First-principles data

## monoclinic VSn₂TaTe₅Se₃ (Pm, #6)
PET-OMat-S (machine-learned potential) results
remark: doubtful: it includes the strain energy of another functional's geometry
alloy formation enthalpy from the P2/m parent compounds VSn₂TaSe₈ and VSn₂TaTe₈: 7.201 meV per atom